crystal & symmetry & system & functional & remark & result \\
\hline
Nb8AlCr3Mo4 & #221 & in the Nb8Ta3AlMo4 lattice & DFT-PBEsol & - & reflectance (589 nm) 61.09 %; optical constant n at 589 nm 4.217; 589 nm extinction coefficient 4.017; optical constant n at 193 nm 0.836; 193 nm extinction coefficient 2.587 \\
Hf2V3Cu & #166 & - & DFT (r2SCAN) & - & reflectance (589 nm) 61.99 %; optical constant n at 193 nm 1.212 \\
RuNi3SiGe & P-6m2 & - & DFT (r2SCAN) & - & reflectance (589 nm) 53.45 %; optical constant n at 589 nm 2.466; 589 nm extinction coefficient 3.029; optical constant n at 193 nm 2.366; 193 nm extinction coefficient 2.256 \\
MgCu5Sn & #123 & - & DFT (r2SCAN) & - & reflectance (589 nm) 80.56 %; optical constant n at 589 nm 0.944; 589 nm extinction coefficient 3.957; optical constant n at 193 nm 0.834; 193 nm extinction coefficient 1.765 \\
Ti6Al2O & P-3m1 & at 9 GPa & DFT (r2SCAN) & - & reflectance (589 nm) 53.19 %; optical constant n at 589 nm 3.232; 589 nm extinction coefficient 3.115; optical constant n at 193 nm 1.424; 193 nm extinction coefficient 1.904 \\
Ta4Mo3 & #139 & +1% uniaxial strain parallel to [100] & DFT-PBEsol & - & reflectance (589 nm) 56.73 %; optical constant n at 589 nm 3.494; 589 nm extinction coefficient 3.478; optical constant n at 193 nm 1.014; 193 nm extinction coefficient 3.127 \\
Cd5Se4Te & I4/mmm & - & TASK & - & reflectance (589 nm) 26.24 %; optical constant n at 589 nm 3.100; 589 nm extinction coefficient 0.043; 193 nm extinction coefficient 1.844 \\
LaZn2GeC & #63 & -0.8% isotropic strain within the (001) plane & DFT-PBEsol & - & reflectance (589 nm) 48.41 %; optical constant n at 589 nm 3.126; 589 nm extinction coefficient 2.686; optical constant n at 193 nm 1.212; 193 nm extinction coefficient 2.058 \\
Sc2In2Sb3F3 & #5 & - & DFT-PBEsol & doubtful: it relaxed to a cell whose proportions differ from the given one's by over 8% & reflectance (589 nm) 51.13 %; optical constant n at 589 nm 3.374; 589 nm extinction coefficient 2.913; optical constant n at 193 nm 0.857; 193 nm extinction coefficient 1.527 \\
BaHfPb2O6 & #216 & - & HSE06+BSE & - & reflectance (589 nm) 17.33 %; optical constant n at 589 nm 2.426 \\
Lu2Mo2C3 & #12 & biaxially strained by +1.5% in the (001) plane, cell otherwise fixed & DFT-PBEsol & - & reflectance (589 nm) 48.10 %; optical constant n at 589 nm 3.306; 589 nm extinction coefficient 2.634; optical constant n at 193 nm 2.006; 193 nm extinction coefficient 2.147 \\
TaCoNi2 & #38 & +3% isotropic strain within the (001) plane & DFT (r2SCAN) & - & reflectance (589 nm) 60.41 %; optical constant n at 193 nm 1.179 \\
HfZr3O8 & #121 & - & hybrid DFT (HSE06) & - & reflectance (589 nm) 13.72 %; optical constant n at 589 nm 2.176; 589 nm extinction coefficient 0.000; optical constant n at 193 nm 2.990 \\
LaY2RhPd2Ge3 & #38 & - & DFT-PBEsol & - & reflectance (589 nm) 51.62 %; optical constant n at 589 nm 3.640; 589 nm extinction coefficient 2.926; optical constant n at 193 nm 1.232; 193 nm extinction coefficient 2.297 \\
AuCd2SnBi & #156 & - & DFT (r2SCAN) & - & reflectance (589 nm) 82.69 %; optical constant n at 589 nm 1.409; 589 nm extinction coefficient 5.173; optical constant n at 193 nm 0.588; 193 nm extinction coefficient 1.739 \\
CaHgGe & #62 & - & DFT-PBEsol & - & reflectance (589 nm) 59.90 %; optical constant n at 193 nm 0.945; 193 nm extinction coefficient 1.901 \\
CaSnO3 & P4/mbm & - & HSE06+BSE & - & reflectance (589 nm) 11.50 %; optical constant n at 589 nm 2.026 \\
W2AlInSe8 & #8 & - & LAK & - & reflectance (589 nm) 41.13 %; optical constant n at 589 nm 2.965; 589 nm extinction coefficient 2.103; optical constant n at 193 nm 2.036; 193 nm extinction coefficient 1.908 \\
Hf2Fe2Zn & #71 & - & DFT (r2SCAN) & - & reflectance (589 nm) 58.58 %; optical constant n at 589 nm 3.420; 589 nm extinction coefficient 3.672; optical constant n at 193 nm 1.384; 193 nm extinction coefficient 2.115 \\
AgVS2 & #194 & - & rMS-RPBEl & - & reflectance (589 nm) 37.03 %; optical constant n at 589 nm 2.516; 589 nm extinction coefficient 1.903; optical constant n at 193 nm 1.076; 193 nm extinction coefficient 1.748 \\
Ba2Y2Sn2O & #139 & - & WC & - & reflectance (589 nm) 46.19 %; optical constant n at 589 nm 2.642; 589 nm extinction coefficient 2.525; optical constant n at 193 nm 0.868; 193 nm extinction coefficient 1.622 \\
Y4PSe2Te & #10 & - & mBEEF & - & reflectance (589 nm) 33.06 %; optical constant n at 589 nm 1.339; 589 nm extinction coefficient 1.591; optical constant n at 193 nm 2.059; 193 nm extinction coefficient 1.872 \\
Ba2SbAsO6 & #8 & - & DFT (r2SCAN) & - & reflectance (589 nm) 18.74 %; optical constant n at 589 nm 2.285; optical constant n at 193 nm 2.175; 193 nm extinction coefficient 0.495; threshold energy for strong absorption (10 per micrometer) 1.922 eV \\
Cd2SnSSe2 & #164 & - & DFT (r2SCAN) & - & reflectance (589 nm) 51.16 %; optical constant n at 589 nm 3.076; 589 nm extinction coefficient 2.929; optical constant n at 193 nm 0.984; 193 nm extinction coefficient 1.751 \\
HfZr2PtAu2Al3 & #38 & -4.5% isotropic strain within the (001) plane & DFT (r2SCAN) & - & reflectance (589 nm) 52.04 %; optical constant n at 589 nm 3.549; 589 nm extinction coefficient 2.984; optical constant n at 193 nm 1.990; 193 nm extinction coefficient 2.139 \\
α-Ta2C & - & under +1.12% shear between [1-100] and [0001] & DFT-PBEsol & - & reflectance (589 nm) 47.40 %; optical constant n at 589 nm 3.416; 589 nm extinction coefficient 2.545; optical constant n at 193 nm 2.172; 193 nm extinction coefficient 2.061 \\
CdPbSeTe & P4/nmm & at 2 GPa & DFT (r2SCAN) & doubtful & reflectance (589 nm) 47.76 %; optical constant n at 589 nm 4.345; 589 nm extinction coefficient 2.168 \\
Cr2GaC MAX phase & - & - & DFT-PBEsol & - & reflectance (589 nm) 49.54 %; optical constant n at 589 nm 4.029; 589 nm extinction coefficient 2.578; optical constant n at 193 nm 1.587; 193 nm extinction coefficient 3.260 \\
Ca2In3MnS8 & #166 & - & DFT (r2SCAN) & - & reflectance (589 nm) 18.56 %; optical constant n at 589 nm 2.492; 589 nm extinction coefficient 0.212; optical constant n at 193 nm 2.021; 193 nm extinction coefficient 1.709 \\
VBAsO & #129 & - & TM & - & reflectance (589 nm) 41.68 %; optical constant n at 589 nm 3.406; 589 nm extinction coefficient 1.987; optical constant n at 193 nm 1.538; 193 nm extinction coefficient 1.896 \\
Ga2B2N3As & #156 & - & LAK & - & reflectance (589 nm) 77.45 %; optical constant n at 589 nm 0.578; 589 nm extinction coefficient 2.787; optical constant n at 193 nm 1.444; 193 nm extinction coefficient 1.689 \\
NbTi2Si3C6 & #156 & - & DFT (r2SCAN) & - & reflectance (589 nm) 36.71 %; optical constant n at 589 nm 3.871; 589 nm extinction coefficient 0.859; optical constant n at 193 nm 1.731; 193 nm extinction coefficient 1.769 \\